Simulation summary

## monoclinic Ga2O3, substitutional K impurity at the Ga site, octahedral Ga site, charge -2
r²SCAN results
distance from K to O (the nearest O): 2.29 Å
stretching force constant between K and O (the nearest O): 6.6 eV/Å²
distance from K to O (the 2nd to 3rd nearest O): 2.38 Å
stretching force constant between K and O (the 2nd to 3rd nearest O): 5.0 eV/Å²
distance from K to O (the 4th nearest O): 2.43 Å
stretching force constant between K and O (the 4th nearest O): 3.8 eV/Å²